First-principles data

formula	symmetry	case	functional	result
Ni3Ag3Sn2	Pmm2	-	GGA-PBEsol	volume 15.2 Å³ per atom
SnMgO2	P4mm	-	PBE+D3(BJ)	volume 17.2 Å³ per atom
Zr2GeSiO8	P3	-1.5% uniaxial strain along [11-20]	CHGNet 0.3.0+D3(BJ) (machine-learned potential)	volume 24.0 Å³ per atom
orthorhombic Cu2GeSe3	Imm2	-	r²SCAN	longest distance from Se to its first shell of neighbours 2.505 Å